With hybrid DFT (HSE06), we obtain for an interstitial Ru atom (Ru_i) in monoclinic hafnium oxide (net spin 0 μB at charge 0 and 1 μB at charge -1, in a metastable form at charge 0) (remark: a lower electronic state was found; one charge is never the lowest (negative U); such values missed their lab check) an E_rel (q = 0, from the q = -1 geometry) of 1.58 eV, a Huang–Rhys factor on the q = 0 potential energy surface, starting from the q = -1 structure of 43, an effective vibrational energy ħΩ of the charge 0 state along the 0/-1 configuration coordinate of 32 meV, an E_rel (q = -1, from the q = 0 geometry) of 1.54 eV, a Huang–Rhys factor on the q = -1 potential energy surface, starting from the q = 0 structure of 55 and an effective vibrational energy ħΩ of the charge -1 state along the 0/-1 configuration coordinate of 24 meV. With HISS, we obtain for O-site C (C_O) in α-quartz silica (net spin 1 μB at charge +1 and 2 μB at charge 0, in a metastable form at charge +1) (remark: one charge is never the lowest (negative U); such values missed their lab check) an E_rel (q = +1, from the q = 0 geometry) of 1.22 eV, a Huang–Rhys factor on the q = +1 potential energy surface, starting from the q = 0 structure of 25, an effective vibrational energy ħΩ of the charge +1 state along the +1/0 configuration coordinate of 40 meV, an E_rel (q = 0, from the q = +1 geometry) of 1.34 eV, a Huang–Rhys factor on the q = 0 potential energy surface, starting from the q = +1 structure of 25 and an effective vibrational energy ħΩ of the charge 0 state along the +1/0 configuration coordinate of 46 meV. Calculations on Si-site Ge (Ge_Si) in beta-silicon nitride (net spin 1 μB at charge -1 and 0 μB at charge -2) with hybrid DFT (HSE06) (remark: one charge is never the lowest (negative U); it has rearranged away from the named sites; such values missed their lab check) yield an E_rel (q = -1, from the q = -2 geometry) of 1.79 eV and an E_rel (q = -2, from the q = -1 geometry) of 2.68 eV. Calculations on Ga on Al's site in alpha-Al2O3 in R-3c (net spin 1 μB at charge +1 and 0 μB at charge 0) with DD-r2SCAN (remark: from an extrapolated curve; such values missed their lab check) yield an E_rel (q = +1, from the q = 0 geometry) of 1.53 eV and a Huang–Rhys factor on the q = +1 potential energy surface, starting from the q = 0 structure of 27. With hybrid DFT (HSE06), we obtain for the C–Cu complex (C_Si–Cu_i) in silicon (net spin 1 μB at charge 0 and 0 μB at charge -1, in a metastable form at charge 0) (remark: one charge is never the lowest (negative U); the pair isn't bound at some charges; such values missed their lab check) an E_rel (q = 0, from the q = -1 geometry) of 0.34 eV and an E_rel (q = -1, from the q = 0 geometry) of 0.46 eV. Calculations on the C–H complex (C_Si–H_i) in 4H-silicon carbide (on the quasi-cubic site of Si, net spin 1 μB at charge 0 and 0 μB at charge -1) with HISS (remark: such values missed their lab check) yield an E_rel (q = 0, from the q = -1 geometry) of 0.91 eV, a Huang–Rhys factor on the q = 0 potential energy surface, starting from the q = -1 structure of 5.2, an effective vibrational energy ħΩ of the charge 0 state along the 0/-1 configuration coordinate of 185 meV, an E_rel (q = -1, from the q = 0 geometry) of 0.57 eV, a Huang–Rhys factor on the q = -1 potential energy surface, starting from the q = 0 structure of 3.3 and an effective vibrational energy ħΩ of the charge -1 state along the 0/-1 configuration coordinate of 187 meV.